Q: What does DD-r²SCANH give for a neutral O interstitial in Sr2OTe (P4/nmm, #129) (32-atom host supercell)?
A: The computed largest gap near EF is 3.235 eV and the computed E_gap (HOMO-LUMO) is 3.235 eV.

Q: What does DFT-PBEsol give for MnP-type ZrTe (Pnma)?
A: The formation energy is -0.95 eV/atom.

Task: estimate the WC result for the (010) surface plane of TlF (Pmmn, #59) (d_slab = 8.9 Å) (remark: doubtful: it includes the strain energy of another functional's geometry).
Answer: surface energy γ 0.19 J/m^2

Task: estimate the optB86b-vdW result for a Mg-on-Au substitution in NbAu3Te4 (P-43m, #215) (1/12 substitution) (remark: doubtful: it includes the strain energy of another functional's geometry).
Answer: substitution energy E_sub -0.29 eV

Task: estimate the r²SCAN+D3(BJ)+SOC result for SnLa4SbSe2 (P2/m, #10) (remark: doubtful).
Answer: density of electronic states g(E) within roughly 0.4 eV on either side of the Fermi level 0.326 states/eV per atom

Task: estimate the DFT-r2SCAN result for a neutral H vacancy (10-fold site) in a sheet of LuH2Br (32-atom host supercell).
Answer: out-of-plane distance between the outermost atoms 6.955 Å, average outward displacement of the defect's nearest neighbors -0.037 Å and maximum displacement of a host atom from its unrelaxed position 0.095 Å

Q: What does DFT-PBEsol give for a Hf-on-Ta substitution in Ni5Ta (Cmmm, #65) (1/6 substitution)?
A: The density of electronic states g(E) within roughly 0.4 eV on either side of the Fermi level is 0.933 states/eV per atom.

Task: estimate the DFT-PBEsol result for Au2Ti2C (R-3m, #166).
Answer: average volume per atom 14.3 Å³/atom

Task: estimate the HSE03 result for neutral Mo on the Cr site in CrMo4 (I4/m, #87) (25-atom host supercell).
Answer: density of electronic states g(E) within roughly 0.4 eV on either side of the Fermi level 0.522 states/eV per atom

Task: estimate the r²SCAN+SOC result for a neutral vanadium vacancy (site 1 of 2) in V3WTa2C6 (C2/m, #12) (vs. pure elements, 24 atoms/cell).
Answer: E_f 4.27 eV

Task: estimate the DFT-PBEsol result for a (100)-oriented film of Bi3La (t_film ≈ 9 Å, surface ∥ parent {110}_tet, Pb replacing the outermost Bi) (remark: doubtful).
Answer: density of electronic states g(E) within roughly 0.2 eV on either side of the Fermi level 0.697 states/eV per atom

Task: estimate the MS-PBEl result for Pd2ScY (P4/mmm, #123) (remark: doubtful: it includes the strain energy of another functional's geometry).
Answer: formation energy -0.92 eV/atom

Q: What does DFT-HSE06 give for the (100) surface of Zn5S4Te (I-4) (13.0 Å film)?
A: The mean nearest-neighbour distance is 2.295 Å, the film thickness t from the outermost nuclear positions is 12.62 Å and the closest atom–atom distance is 2.138 Å.

Task: estimate the DFT-r2SCAN result for the (001) surface plane of Y3Te2S2 (C2/m, #12) (d_slab = 21.5 Å).
Answer: work function Φ 4.11 eV

Task: estimate the DFT-HSE06 result for a neutral Sr vacancy in Zn4Pt4Sr3 (I-42m, #121) (vs. pure elements, 33 atoms/cell) (remark: doubtful: it includes the strain energy of another functional's geometry).
Answer: E_f 3.18 eV

Task: estimate the DFT-PBEsol result for the (11-20) surface of Co2AgCu (R-3m) (7.7 Å film).
Answer: density of electronic states g(E) within roughly 0.2 eV on either side of the Fermi level 1.063 states/eV per atom, spin polarisation in the vicinity of the Fermi level -67.67 % and largest on-site spin moment 1.820 μ_B

Task: estimate the DFT-r2SCAN result for Al3Ga2InSb4P2 (P1, #1).
Answer: ρ 4.573 g/cm3, mean nearest-neighbour distance 2.493 Å, lattice constant a 7.299 Å, lattice constant b 7.301 Å, c-axis length 8.090 Å and mean Sb–neighbor distance (4 nearest neighbors) 2.681 Å

Q: What does DFT-PBEsol give for the (110) surface plane of ZnAuCa4 (P4/mmm, #123) (d_slab = 10.3 Å) (remark: doubtful)?
A: The density of electronic states g(E) within roughly 0.2 eV on either side of the Fermi level is 0.992 states/eV per atom.

Task: estimate the HSEsol result for the (101) surface plane of AlCr (P4/nmm, #129) (d_slab = 10.6 Å).
Answer: work function Φ 3.75 eV

Task: estimate the DFT-PBEsol result for the (100) surface plane of Pt4La4Sr (I4/m, #87) (d_slab = 19.1 Å).
Answer: work function Φ 3.06 eV

Task: estimate the DFT-PBEsol result for a Gd-on-Ba substitution in rocksalt BaO (Fm-3m, #225) (1/16 substitution).
Answer: lattice constant a 5.439 Å, average of the 6 shortest interatomic distances from the doping site 2.398 Å and change in cell volume per atom -2.765 %

Q: What does PET-MAD-S 1.6 (machine-learned potential) give for In3AgRh2La3 (P-62m, #189)?
A: The formation energy is -0.75 eV/atom.

Task: estimate the DFT-HSE06 result for W5Ta3 (R32, #155) (remark: doubtful: it includes the strain energy of another functional's geometry).
Answer: formation energy 0.04 eV/atom

Task: estimate the HSEsol result for a Nb-on-Zr substitution in AlB2-type ZrB2 (P6/mmm, #191) (1/8 substitution).
Answer: density of electronic states g(E) within roughly 0.4 eV on either side of the Fermi level 0.126 states/eV per atom

Q: What does v2-sregTM give for the (001) surface plane of AlMnSi (P4/nmm, #129) (d_slab = 5.7 Å) (remark: doubtful)?
A: The net spin moment is 0.65 μ_B/atom.

Task: estimate the DFT-PBEsol result for a neutral Cu vacancy in GaCuCl2I2 (P1, #1) (36-atom host supercell) (remark: doubtful).
Answer: total spin moment ms of the cell 0.998 μ_B

Q: What does DFT-HSE06 give for Na substituting for Cu in delafossite CuInO2 (R-3m) (1 in 13) (remark: doubtful: it includes the strain energy of another functional's geometry)?
A: The substitution energy E_sub is -1.17 eV.

Task: estimate the DFT-PBEsol result for La6Co2Pd (P-31m) (remark: without LO-TO splitting).
Answer: maximum zone-center phonon frequency (no LO-TO splitting) 152 1/cm

Task: estimate the BEEF-vdW result for a Fe-on-Rh substitution (site 1 of 3) in Rh3Ir3Sc2B4 (P2/m, #10) (1/6 substitution) (remark: doubtful: it includes the strain energy of another functional's geometry).
Answer: substitution energy E_sub 0.50 eV

Task: estimate the MS2 result for Al8AgWTi2 (P4mm, #99).
Answer: density of electronic states g(E) within roughly 0.4 eV on either side of the Fermi level 0.549 states/eV per atom, spin polarisation in the vicinity of the Fermi level 0.23 % and largest on-site spin moment 0.241 μ_B

Task: estimate the DFT-PBEsol result for the (11-20) surface of Sc4Cu2ZnAl (R-3m) (11.6 Å film).
Answer: density of electronic states g(E) within roughly 0.2 eV on either side of the Fermi level 0.946 states/eV per atom

Task: estimate the r²SCAN+rVV10 result for Ni6PdPt5 (Immm, #71) (remark: doubtful: it includes the strain energy of another functional's geometry).
Answer: formation energy -0.10 eV/atom